Computed values

* CaMg2InO (space group P4/mmm, no. 123): PBEsol DOS within ~0.4 eV of EF 0.327 states/eV per atom, highest zone-center phonon frequency of the computed cell 342.0 cm^-1, VRH shear modulus G 32.26 GPa, Hill Young's modulus EH 82.64 GPa, polycrystalline Poisson's ratio ν (Hill average) 0.281
* V, (111) thin film, ca. 8 Å thick, outermost vanadium exchanged for tantalum: LDA workfunction 3.66 eV
* Hg3SSe2 (010) (space group Cc, no. 9), 6.4 Å slab: PET-OMat-S (machine-learned potential) surface energy 0.17 J m⁻²
* Sr2SnO4 (space group Pbam, no. 55), neutral Sn vacancy defect, supercell of 28 atoms: PBEsol net spin magnetization integrated over the cell 4 μ_B, highest spin moment of any atom 0.648 μ_B
* Ta5W3 (space group P4/mmm, no. 123), neutral W-on-Ta antisite defect (site 1 of 3), supercell of 32 atoms: r2SCAN+rVV10 DOS within ~0.4 eV of EF 0.826 states/eV per atom
* HfTi4MoN6 (100) (space group C2/m, no. 12), 9.1 Å slab: HSE06 (remark: doubtful: it includes the strain energy of another functional's geometry) surface energy 2.53 J m⁻²
* TaRuGe (space group P-6m2, no. 187), neutral Ta vacancy defect, supercell of 36 atoms: PBEsol DOS within ~0.4 eV of EF 0.599 states/eV per atom
* Ba2CuO3 (space group Immm, no. 71), S dopant on an O site (next to 2 Cu), site fraction 1/15: vdW-DF3-opt1 DOS within ~0.4 eV of EF 0.131 states/eV per atom
* WCo2Al (110) (space group P4/mmm, no. 123), 5.7 Å slab: LDA (remark: doubtful: it includes the strain energy of another functional's geometry) surface energy 3.16 J m⁻²
* CoPdNi2 (space group P3m1, no. 156): r²SCAN magnetization M 0.95 μ_B/atom
* Fe, (0001) thin film, ca. 8 Å thick, outermost iron exchanged for indium: MS0 (remark: doubtful) workfunction 2.89 eV
* MgHf2S4 (001) (space group C2/m, no. 12), 11.0 Å slab: HSE12s workfunction 4.80 eV